First-principles data

crystal, space group, theory, remark, energy of mixing from Cu5O8 and Pd5O8 in the F-43m structure [meV/atom]
cubic PdCu₄O₈, F-43m, WC, doubtful: it includes the strain energy of another functional's geometry, 99.92